First-principles data

Crystal, Case, Functional, Remark, Result
amorphous SiO2 film surface with an areal OH density of 4.1/nm², "reaction O-H* + Ru(PhEt)(Et-chd) → O-Ru(PhEt)(Et-chd·H)* (Ru(PhEt)(Et-chd) = (1-ethyl-1,4-cyclohexadiene)(ethylbenzene)ruthenium) at a full inhibitor layer of acetic acid (bound by AcOH + OH* → C2H3O2* + H2O; 3.4 per nm²), at a gas pressure of 10 Pa, in a 1.45 nm² simulation cell", transition-state theory on HSE06-D3(BJ)//r2SCAN+rVV10, "not checked against measurements; a spectator ligand has slipped on or left its metal; an unconfirmed saddle; one patch of a glass that a learned potential made; the product can fall back, so it assumes a further step that takes 1 s; the slab has a lower form; with estimated vibrations", "log10 of the net rate per site in s⁻¹, ignoring competing reactions (150 °C) -33.4; log10 of the net rate per site in s⁻¹, ignoring competing reactions (250 °C) -30.1; log10 of the net rate per site in s⁻¹, ignoring competing reactions (350 °C) -27.9"
amorphous Al2O3 film surface with an areal OH density of 7.2/nm², "reaction CoCp(CO)2 → Co(CO)2* + C5H5* (CoCp(CO)2 = dicarbonyl(cyclopentadienyl)cobalt), at a gas pressure of 10 Pa, in a 1.11 nm² simulation cell", transition-state theory on rev-vdW-DF2//r2SCAN+rVV10, "this method missed its lab check on sticking probabilities; a higher saddle may lie on the way; includes a surface proton's move; one patch of a glass that a learned potential made; other bonds change too; the product can fall back, so it assumes a further step that takes 1 s; the product is barely a minimum; the saddle covers only part of the step; the slab has a lower form; with estimated vibrations", "log10 of the net rate per site in s⁻¹, ignoring competing reactions (150 °C) -31.9; log10 of the net rate per site in s⁻¹, ignoring competing reactions (250 °C) -28.6; log10 of the net rate per site in s⁻¹, ignoring competing reactions (350 °C) -26.3; log10 of the net rate per site in s⁻¹, ignoring competing reactions (450 °C) -24.6"
a-Si3N4 with an areal density of 4.3 per nm² for NH2 and 4.3 per nm² for NH, "reaction phenol → OPh* + H* (by O-H scission, opening one of the surface's Si-N bonds), at a gas pressure of 10 Pa, in a 1.16 nm² simulation cell", transition-state theory on HSE06-D3(BJ)//r2SCAN+rVV10, "r2SCAN+rVV10 missed its lab check on sticking probabilities; its edge-sharing tetrahedra may be unusually reactive; one patch of a glass that a learned potential made; the product can fall back, so it assumes a further step that takes 1 s; the slab has a lower form", "log10 of the net rate per site in s⁻¹, ignoring competing reactions (150 °C) -2.7; log10 of the net rate per site in s⁻¹, ignoring competing reactions (250 °C) -2.2; log10 of the net rate per site in s⁻¹, ignoring competing reactions (350 °C) -2.8; log10 of the net rate per site in s⁻¹, ignoring competing reactions (450 °C) -4.2"
clean ruthenium (0001) surface, "reaction Ru(chd)(CO)3 → C9H7O3Ru* + H* (by C-H scission; Ru(chd)(CO)3 = tricarbonyl(1,3-cyclohexadiene)ruthenium) at a full inhibitor layer of pyridine (bound by pyridine → pyridine*; 2.5 per nm²), at a gas pressure of 10 Pa, in a 1.57 nm² simulation cell", transition-state theory on rev-vdW-DF2//r2SCAN+rVV10, "not checked against measurements; no path to this product was searched; the inhibitors move aside, over an unknown barrier; with estimated vibrations", "log10 of the net rate per site in s⁻¹, ignoring competing reactions (150 °C) -15.9; log10 of the net rate per site in s⁻¹, ignoring competing reactions (250 °C) -13.7; log10 of the net rate per site in s⁻¹, ignoring competing reactions (350 °C) -12.1"
amorphous HfO2 film surface with an areal OH density of 6.7/nm², "reaction O-H* + Ru(dmpd)2 → O-Ru(dmpd)* + Hdmpd (Ru(dmpd)2 = bis(2,4-dimethylpentadienyl)ruthenium), at a gas pressure of 10 Pa, in a 1.19 nm² simulation cell", transition-state theory on optB88-vdW//r2SCAN+rVV10, "r2SCAN+rVV10 missed its lab check on sticking probabilities; an approximate top, which may be no true saddle; one patch of a glass that a learned potential made; the saddle may be that of another motion", "log10 of the net rate per site in s⁻¹, ignoring competing reactions (150 °C) -3.4; log10 of the net rate per site in s⁻¹, ignoring competing reactions (250 °C) -0.5; log10 of the net rate per site in s⁻¹, ignoring competing reactions (350 °C) -0.2; log10 of the net rate per site in s⁻¹, ignoring competing reactions (450 °C) -0.3"
clean tungsten (110) surface, "reaction MoCl5 → MoCl4* + Cl* at a full inhibitor layer of 1,3-dimethylimidazol-2-ylidene (bound by IMe → C5H7N2* + ½ H2; 3.4 per nm²), less one molecule per cell,, at a gas pressure of 10 Pa, in a 1.48 nm² simulation cell", transition-state theory on r2SCAN+rVV10, not checked against measurements; an unconfirmed saddle; with estimated vibrations, "log10 of the net rate per site in s⁻¹, ignoring competing reactions (250 °C) 4.1; log10 of the net rate per site in s⁻¹, ignoring competing reactions (400 °C) 4.1; log10 of the net rate per site in s⁻¹, ignoring competing reactions (550 °C) 4.0"